DFT results

CdCo2O3 (Cm) by GGA-PBE → mean distance from the Co site to its 4 nearest neighbours 1.993 Å
CoZnO2 (Cm) by GGA-PBEsol → mean distance from the Co site to its 4 nearest neighbours 1.944 Å
CdCoTe2 (Cm) by GGA-PBEsol → mean distance from the Co site to its 4 nearest neighbours 2.508 Å